| compound | symmetry | system | functional | remark | result | expt. |
|---|---|---|---|---|---|---|
| InAl3As4 | Pc | - | sX-LDA | doubtful: it includes the strain energy of another functional's geometry | energy relative to the Pmm2 order 1.161 meV/atom | - |
| CH3GeNO | Pnma, no. 62 | under 4 GPa pressure | r2SCAN+D3(BJ) | - | hole mass (harmonic mean over directions) 2.011 m_e | - |
| NiAs-type zirconium monotelluride | P63/mmc, no. 194 | - | r²SCAN | - | density 7.533 g/cm³; mean distance to the nearest neighbour 2.932 Å; lattice constant a 3.757 Å; lattice constant c 7.891 Å; shortest distance from Zr to another atom 2.932 Å | a = 3.953, c = 6.647 Å (NiAs type) |
| Sr2ZnAsPO8 | R3m, no. 160 | - | LDA | - | theoretical smallest direct gap 2.211 eV | - |